Simulation summary

| compound | space group | case | method | remark | +1/0 charge-state transition energy in the bulk crystal, away from the dislocation, referenced to the bulk valence band edge [eV] |
|---|---|---|---|---|---|
| Si | No. 227 | W interstitial at the perfect 60° dislocation, Burgers vector 1/2⟨110⟩, line along ⟨110⟩, glide plane (111), core structure: glide set, with a 5/7 ring and its core atoms paired along the line, one defect per 15.4 Å of line | r2SCAN meta-GGA | not checked against measurements | 0.12 |